{"formula": "amorphous SiO2 with 4.1 OH/nm²", "case": "H2 adsorbed on a full inhibitor layer of dichlorodimethylsilane (bound by SiMe2Cl2 + H* → SiC2H6Cl* + HCl; 2.8 per nm²), surface cell area 1.45 nm²", "xc": "ωB97M-V//r2SCAN+rVV10", "remark": "r2SCAN+rVV10 missed its lab check on layers' densities and losses; one patch of a glass that a learned potential made; the slab has a lower form", "non-dissociative adsorption energy (negative if bound) [eV]": -0.09}